First-principles data

| Formula | Space group | System | Functional | Remark | Result | experiment |
|---|---|---|---|---|---|---|
| MgHgTe2 | R3m, rhombohedral | - | HSEsol | - | computed smallest valence-to-conduction band separation at the same k-point 0.98 eV; D_calc 5.95 g cm⁻³; decomposition energy (negative if stable) 9 meV per atom | - |
| BaNiC2 | P4/mmm | - | r²SCAN+rVV10 | - | compression modulus 67 GPa | - |
| LaThRu2 | I-4m2 | - | r2SCAN | - | cell volume per atom 22.7 Å³/atom | - |
| Ti8C3N4 | P1, triclinic | - | r2SCAN | - | compression modulus 245 GPa | - |
| Li15Mg3N7 | P3m1, trigonal | - | r2SCAN | - | ΔHf -0.54 eV/atom | - |
| Ir2BeSi | P4/mmm, tetragonal | - | r2SCAN | - | shear modulus G 108 GPa; Young modulus 288 GPa | - |
| Sb2TeSe3 | P21/m, monoclinic | - | r²SCAN+rVV10 | - | decomposition energy (negative if stable) 47 meV per atom | - |
| Hf3AgTe | Cmcm | - | r²SCAN+rVV10 | - | computed electronic band gap 0.00 eV | - |
| BeAlAsTe | R3m | - | HSE06+D3 | - | computed smallest valence-to-conduction band separation at the same k-point 3.04 eV; computed electronic band gap Eg with SOC included 2.02 eV; D_calc 4.55 g cm⁻³; decomposition energy (negative if stable) 21 meV per atom | - |
| SmRh2Si2 | I4/mmm, tetragonal | (105) slab | r2SCAN | - | WF 3.82 eV | - |
| Sr3Cu3Mn2O4S3 | Pmm2, orthorhombic | - | HSE06 | - | computed electronic band gap 0.00 eV | - |
| Sc3TiTa4C8 | R-3m, rhombohedral | - | r2SCAN | - | magnetic moment 0.00 Bohr magnetons per atom | - |
| Sr2Sc2O5 | Ima2, orthorhombic | (010) slab | r2SCAN | - | ionization potential 5.34 eV | - |
| Y2GeO5 | C2/c, monoclinic | - | r2SCAN | - | ΔHf -3.17 eV/atom | - |
| La8Sc8SbAsSe20Br2 | P1, triclinic | - | r2SCAN | - | magnetic moment 0.00 Bohr magnetons per atom | - |
| YHfAu6 | P21/m | (100) surface | r2SCAN | - | WF 4.39 eV | - |
| Tm3Pt2Ga9 | Immm | (001) surface | r2SCAN | - | WF 3.82 eV | - |
| LiCa4B3N6 | Im-3m, cubic | - | r²SCAN+rVV10 | - | D_calc 2.68 g cm⁻³; decomposition energy (negative if stable) -47 meV per atom; energy of cohesion 5.54 eV/atom | density = 2.626 g/cm³ (cubic, X-ray density) |
| Ca(BF4)2 | P21/c, monoclinic | - | HSE06 | - | computed smallest valence-to-conduction band separation at the same k-point 10.77 eV | - |
| Pb2BeSi2O7 | C2/c, monoclinic | - | DD-r²SCANH with spin-orbit coupling | - | DD-r2SCANH minimum direct gap minus fundamental gap 0.05 eV | - |
| ZnSiAs2 | P-42c, tetragonal | (102) slab | r2SCAN | may be polar | E_surf 0.80 J/m² | - |
| Tb4Y6Te15 | C2/m, monoclinic | - | r²SCAN+D4 | - | D_calc 5.85 g cm⁻³; decomposition energy (negative if stable) 49 meV per atom | - |
| Mn3NiSb3 | Pnma, orthorhombic | (102) slab | r2SCAN | - | E_surf 0.81 J/m² | - |
| Ba7Ta8O24 | Pm-3m, cubic | compare: mixture | LDA | - | V0 (LDA) 13.32 Å³/atom; LDA formation energy -3.313 eV/atom | - |